## tetradymite-type Sb2SeTe2, at 2 gigapascals
r2SCAN+D3(BJ) results
change in cell volume: -5.142 %